## Ac6AsS5 [P-3m1]
DFT (r2SCAN) results
V/N: 29 Å^3/atom

## La8Ta7PO32 [P1]
r2SCANh results
density: 7.56 g/cm3
energy relative to competing phases: 76 meV/atom

## CsNbTe2 [P63/mmc]
DFT (r2SCAN) results
density: 6.40 g/cm3
energy relative to competing phases: 158 meV/atom
E_coh: 3.66 eV per atom

## hexagonal Pt4Cu3Au12 [No. 176]
DFT (r2SCAN) results
magnetization M: 0.0 μB per atom

## MgAl2TeSeS2 [R3m]
r2SCAN+rVV10 results
V/N: 24 Å^3/atom

## triclinic Y8O10(O2)F2 [No. 2]
hybrid DFT (HSE06) results
calculated minimum direct band gap: 5.15 eV

## monoclinic Sr23BeZr4O32 [No. 8]
PBE0 results
calculated energy band gap: 5.9 eV

## monoclinic Cu2CdSiSe2S2 [No. 5]
hybrid DFT (HSE06) results
calculated minimum direct band gap: 1.88 eV
calculated band gap in the presence of spin-orbit coupling: 1.85 eV

## HfGa2Al [I4/mmm], (112) surface
DFT (r2SCAN) results
surface energy per unit area: 1.4 J/m2

## monoclinic Fe4CoAs3Se [No. 8]
DFT (r2SCAN) results
calculated energy band gap: 0.0 eV

## orthorhombic LaYO3 [No. 73]
r2SCAN+U ΔSCF, scaled to measurement results
estimated lowest 4f→5d absorption energy of Ce³⁺: 2.34 eV

## tetragonal NbW8 [No. 139]
DFT (r2SCAN) results
compression modulus: 303 GPa

## Ho2Ni2Pb [Cmmm], (041) surface, no spin
DFT (r2SCAN) results
work function: 3.6 eV

## monoclinic VSbO5 [No. 4]
r2SCAN+U+rVV10 results
V/N: 15 Å^3/atom

## tetragonal Ni2Pt3Au2 [No. 139]
DFT (r2SCAN) results
compression modulus: 205 GPa

## monoclinic NiNb7S16 [No. 11]
r2SCAN+rVV10 results
V/N: 19 Å^3/atom

## Rh3Al2Sn [P4/mmm]
DFT (r2SCAN) results
E_f: -0.8 eV per atom

## trigonal HfZr3Fe6Al2 [No. 156]
DFT (r2SCAN) results
mean energy for a set of vacant lattice sites: 2.86 eV

## hexagonal Y6MoSb2 [No. 189]
DFT (r2SCAN) results
E_f: -0.6 eV per atom

## trigonal CsBa6Ti3Ru2O18 [No. 164], face: (0 0 1)
r2SCAN+rVV10 results
percentage area of the main crystallographic form in the equilibrium habit: 52 %
Wulff shape elongation: 1
proportion of the equilibrium crystal habit covered by {0001} faces: 52 %

## triclinic MnZn15Ge16As24P8 [No. 1]
HSEsol results
remark: the magnetic order is undecided
maximum local moment m_max: 4.17 Bohr magnetons
Js: 0.04 T

## orthorhombic AgIn2PN4 [No. 31]
DFT (r2SCAN) results
density: 6.66 g/cm3
energy relative to competing phases: 70 meV/atom
E_coh: 3.95 eV per atom

## (1 0 0) monoclinic HfMo2O6 surface [No. 14]
DFT (r2SCAN) results
surface energy per unit area: 2.3 J/m2

## monoclinic La4CuAu2As8 [No. 3]
DFT (r2SCAN) results
density: 7.60 g/cm3
energy relative to competing phases: 30 meV/atom
E_coh: 4.28 eV per atom
density of states at the Fermi level: 0.34 per eV per atom